Computed values

crystal  system  theory  remark  initial-state chemical shift of the Zn 1s binding energy from its mean in the defect-free film [eV]  initial-state ΔBE(Zn 1s) vs. the same atom without the defect [eV]
amorphous InGaZnO4  Zn atom (bonded to 4 O; 3.33 Å from the defect) at an O vacancy holding one H (charge -1; as H on metal; the missing O was bonded to 1 Ga and 2 Zn; nearest metals Ga at 1.7 Å, Zn at 1.9 Å, Zn at 2.1 Å, Ga at 3.2 Å and Ga at 3.6 Å)  DFT (r2SCAN)  not checked against measurements; a learned potential made the glass; it may ionize in a larger cell; metals trap two of the electrons, and in HSE06 such forms are almost never as stable as charge +1; without the cell's charged background, about 0.2 eV higher per unit of positive charge; with the core hole its sign may differ  0.02  0.07
amorphous oxide with a metal composition of In:Ga:Zn = 1:3:6  Zn atom (bonded to 4 O; 3.57 Å from the defect) at an O vacancy holding one H (charge +1; as H on metal; the missing O was bonded to 1 In, 1 Ga and 2 Zn; nearest metals Ga at 1.9 Å, Zn at 2.0 Å, Zn at 2.4 Å, In at 2.8 Å and Zn at 3.6 Å)  DFT (r2SCAN)  not checked against measurements; a learned potential made the glass; without the cell's charged background, about 0.2 eV higher per unit of positive charge; with the core hole its sign may differ  0.15  0.05